DFT results

Compound & System & Theory & Length of the new Si-Si bond in the product [Å] & Length of the new Si-H bond in the product [Å] \\
\hline
H/Si(001)-(2×1) with rebonded SB-type steps & reaction Si2H6(g) + H* → SiH3* + SiH4(g) (exchange with a surface group; the molecule's Si atom gives one of its own H atoms to the leaving group, and takes the surface's) at a surface Si atom that is rebonded to a step, A = 4.73 nm² per surface cell & r2SCAN+rVV10 & 2.34 & 1.49 \\